First-principles data

When germanium at the gallium position in Ca₃Cu₇Ga₂ (C2/m, No. 12) (1 out of 6) is calculated with r²SCAN, the N(E) within ~0.4 eV of E_F is 0.444 states/eV per atom.
We ran GGA-PBEsol on the (1 0 0) face of PtPd₃ (I4/mmm, No. 139) (7.8 Å slab) and found that its N(E) within ~0.2 eV of E_F is 1.919 states/eV per atom.
We ran rev-vdW-DF2 on the (1 0 0) face of BaCuBSe₃ (C2/m, No. 12) (15.4 Å slab) (remark: doubtful: the cells may differ in a second way, such as a distortion that only some of them made, so their differences needn't come from the stated change) and found that its ionization potential (IP) is 3.87 eV.
When YLuZr₂Co₂Ni₂Al₂ (Pmm2, No. 25) is calculated with GGA-PBEsol, the formation enthalpy is -0.48 eV per atom.
When phosphorus at the sulfur position (site 3 of 4) in PtSSe (P3m1, No. 156) (8.33% P-doped) is calculated with optB88-vdW, the N(E) within ~0.4 eV of E_F is 0.184 states/eV per atom.
We ran r²SCAN on Ta substituting for Hf in vacancy-ordered double perovskite Rb2HfCl6 (Fm-3m) (1 in 4) and found that its lattice parameter a is 10.17 Å, its average distance from the dopant site to its 6 nearest neighbors is 2.412 Å and its relative variation of the volume per atom is -0.656 %.
We ran HSE on a neutral Al interstitial in BaMg7Al5 (Cm) (26-atom cell, from the pure elements) (remark: doubtful: it includes the strain energy of another functional's geometry) and found that its formation energy E_f is 1.31 eV.
When the (100) surface of YAu (Cmcm) (7.4 Å film) is calculated with r²SCAN, the surface formation energy is 1.21 J/m².
When a film with its surfaces parallel to the (100) planes of Ni₂AuGa (roughly 9 angstroms thick, using the ordered phase's crystallographic axes, outermost nickel atoms replaced by cobalt) is calculated with GGA-PBEsol, the calculated band gap is 0.00 eV.
We ran r²SCAN on the (10-11) face of ZrGe₂O₆ (P-31m, No. 162) (12.4 Å slab) and found that its ionization potential (IP) is 7.38 eV.
When Zr₅Fe₄Rh (P4/mmm, No. 123) is calculated with HSE (remark: doubtful: it includes the strain energy of another functional's geometry), the formation enthalpy is -0.17 eV per atom.
When the (11-20) surface of Ca3Zn2Ga (P-3m1) (7.7 Å film) is calculated with r²SCAN, the N(E) within ~0.2 eV of E_F is 0.721 states/eV per atom.
We ran HSE on Ag₂Te₂O₇ (Imma, No. 74) (remark: doubtful) and found that its calculated band gap is 0.60 eV.
We ran DD-r2SCANH on nickel at the magnesium position in zincblende magnesium selenide (1 out of 27) and found that its cell spin magnetic moment is 2 μ_B and its max. atomic spin moment m_s is 1.640 μ_B.
We ran SOGGA on the (100) surface of Ti2Pt3Zn (C2/m) (12.3 Å film) and found that its net spin moment is 0.06 μB per atom.
We ran HSE03 on the (110) surface of In3Se4 (C2/m) (3.8 Å film) (remark: doubtful: a missing or small moment may come from starting with too little spin, or none) and found that its calculated band gap is 0.00 eV. In the lab, In3Se4 (phase not stated) shows an optical gap of 0.55 eV (approximate, self-doped n-type).